Q: What does r2SCAN+rVV10//rev-vdW-DF2 give for the formation of acac* and Si(CH₃)₃* from Si(CH₃)₃(OC(CH₃)(CHC(CH₃)(O)))* on the (0001) surface of ruthenium (acac: acetylacetonate) (remark: the same calculation in rev-vdW-DF2 missed its lab check)?
A: The activation energy from the adsorbed reactant is 0.94 eV and the saddle-point energy with respect to the gaseous reactant is -2.11 eV.